## Ti4HgPbC2 (P-6m2), (11-20) slab, 7.8 Å thick
PBE results
remark: doubtful: it includes the strain energy of another functional's geometry
surface energy: 2.08 J/m²

## double perovskite Ba2ZnMoO6, (110) slab, 8.7 Å thick
WC results
remark: doubtful: it includes the strain energy of another functional's geometry
surface energy: 0.98 J/m²

## SrSi (Cmcm), (100) surface, 9.4 Å film
PBE+D4 results
remark: doubtful: it includes the strain energy of another functional's geometry
surface energy: 1.03 J/m²

## tetragonal WSi2 (I4/mmm), (001) surface, 3.9 Å film
MACE-MPA-0 (machine-learned potential) results
surface energy: 2.22 J/m²

## Nb2CN (Pmmn), (010) slab, 8.8 Å thick
PBE results
remark: doubtful: it includes the strain energy of another functional's geometry
surface energy: 1.24 J/m²

## InGaAsSb (R3m), (11-20) slab, 4.4 Å thick
PBE results
surface energy: 0.35 J/m²

## TaCo3 (R-3m), (0001) slab, 4.1 Å thick
PET-OMat-S (machine-learned potential) results
surface energy: 2.36 J/m²

## body-centered cubic strontium, (110) slab, 6.6 Å thick
PBEsol results
surface energy: 0.39 J/m²

## TaVC2 (P4/mmm), (110) surface, 8.6 Å film
PW91 results
remark: doubtful: it includes the strain energy of another functional's geometry
surface energy: 1.40 J/m²

## B1 magnesium sulfide, (001) slab, 12.9 Å thick
PBE results
surface energy: 0.40 J/m²

## TiTaNbC3 (I4mm), (110) surface, 6.7 Å film
MACE-MPA-0 (machine-learned potential) results
surface energy: 1.96 J/m²

## ordered Zr0.5Ti0.5N (P4/mmm), (110) slab, 11.1 Å thick
PET-MAD-S 1.6 (machine-learned potential) results
surface energy: 1.34 J/m²

## Sc2Ni2In (P4/mbm), (100) surface, 3.5 Å film
PBEsol results
surface energy: 1.59 J/m²

## B1 lead selenide, (001) slab, 12.2 Å thick
PET-MAD-S 1.6 (machine-learned potential) results
surface energy: 0.19 J/m²

## Li4WO4 (I4/m), (101) slab, 11.7 Å thick
PET-OMat-S (machine-learned potential) results
surface energy: 0.40 J/m²

## Ag2CuSn (Pmn21), (100) slab, 9.2 Å thick
PBEsol results
surface energy: 0.81 J/m²

## La2SO6 (C2/c), (001) surface, 4.0 Å film
PBE results
remark: doubtful: it includes the strain energy of another functional's geometry
surface energy: 0.80 J/m²

## ordered Hf0.6Zr0.4N (C2/m), (100) slab, 18.6 Å thick
PBE results
surface energy: 2.42 J/m²

## AuCuSn2 (P312), (11-20) surface, 11.0 Å film
r2SCAN results
surface energy: 0.74 J/m²

## NbMoN2 (P-6m2), (11-20) slab, 8.8 Å thick
PET-OMat-S (machine-learned potential) results
surface energy: 1.45 J/m²

## YNiSi3 (Cmmm), (100) slab, 7.8 Å thick
r2SCAN results
remark: doubtful: it includes the strain energy of another functional's geometry
surface energy: 1.57 J/m²

## orthorhombic tungsten phosphide, (100) slab, 8.6 Å thick
SevenNet-0 (machine-learned potential) results
surface energy: 1.74 J/m²

## TaMo2 (Fmmm), (100) slab, 4.8 Å thick
PBEsol results
surface energy: 3.60 J/m²

## fcc copper, (111) slab, 12.6 Å thick
PBE+D3 results
remark: doubtful: it includes the strain energy of another functional's geometry
surface energy: 2.08 J/m²
experimental value: Cu (Fm-3m): mean surface energy 1.67 J/m² (near melting point)